Simulation summary

With optB88-vdW//rev-vdW-DF2, we obtain for an adlayer of CN on Mo(110) (1.12 nm² cell) (remark: the surface itself rearranges; a forced packing, past saturation) an adlayer energy of formation normalized per adsorbate, 8.0 adsorbates per nm², reference gases CH$_{4}$, NH$_{3}$ and H$_{2}$ of 1.15 eV.